Calculated properties

* Ir(111), with a quarter layer of O in fcc hollows (2×2), surface Ir atom (bonded to 9 Ir, and to O of the adsorbate; 1.2 Å below the adsorbate-free surface's top heavy atom) beside intact adsorbed acetone, coverage 0.98 per nm²: RPBE ΔSCF on r2SCAN+rVV10 geometries core-level Ir 4f7/2 binding energy (from the Fermi level, calibrated to one measured line) 60.52 eV, core-level Ir 4f7/2 binding-energy shift (relative to the substrate's own line) -0.29 eV